DFT results

## W on Ga's site with added H near the interface of amorphous SiO2 on β-Ga2O3(-201), 2.6 Å into the β-Ga2O3 from interface 1
HSE results
remark: one site in one model; this method missed its lab check
Fermi contact coupling of 183W at the atom carrying the most spin, charge state +3: -73.6 MHz

## Se vacancy with added 2 H near the interface of amorphous Al2O3 on monolayer WSe2, 1.6 Å into the monolayer WSe2 from interface 1
HSE06+D3(BJ) results
remark: one site in one model; this method missed its lab check
Fermi contact coupling of 183W at the atom carrying the most spin, charge state -2: 0.0 MHz